r²SCAN+D3(BJ) gives the (0 1 0) surface plane of orthorhombic Sc$_3$Ga$_2$N$_5$ in Immm (slab thickness = 4.4 Å) an ionization potential (IP) of 4.16 eV. rev-vdW-DF2 predicts that a neutral vacant In site in β-indium monoselenide in P6$_3$/mmc (Se-rich case, periodic cell with 32 atoms) has an energy of formation of 1.45 eV. BLYP predicts that a neutral vacant Ba site in orthorhombic Ba$_2$Se$_3$ in Cmc2$_1$ (Se-rich case, periodic cell with 30 atoms) (remark: doubtful: it includes the strain energy of another functional's geometry) has an energy of formation of 0.31 eV. BLYP+D3 gives the (1 0 0) surface plane of tetragonal NaMg$_2$AlSe$_4$ in I-42m (slab thickness = 9.4 Å) a calculated energy gap of 1.66 eV. DFT-PBEsol gives the (1 1 0) surface plane of tetragonal Ti$_3$WNi$_2$ in P4/mmm (slab thickness = 6.6 Å) a work function of 4.46 eV. MACE-MPA-0 (machine-learned potential) gives Sb incorporated on the Mg sublattice in tetragonal MgZnSe$_2$ in I-42d (on 1 of 8 sublattice sites) an energy of substitution of 3.43 eV. HISS gives a neutral Br-on-Cl antisite in SrClBr in P4/nmm (24-atom cell) a calculated maximum gap around the Fermi energy of 5.954 eV and a calculated energy separation between the highest filled and lowest empty states of 5.954 eV. PET-OMAD-S (machine-learned potential) gives Se incorporated on the As sublattice (site 1 of 2) in rhombohedral MgHfAs$_2$ in R3m (on 1 of 32 sublattice sites) an energy of substitution of -0.87 eV.